Calculated properties

We ran DFT (r2SCAN) on SrMgNi4 (F-43m) and found that its interband ε2 (0.5 eV) is 79, its interband ε2 (0.75 eV) is 51, its interband ε2 (1 eV) is 47, its interband ε2 (1.25 eV) is 32, its interband ε2 (1.5 eV) is 27 and its interband ε2 (2 eV) is 17.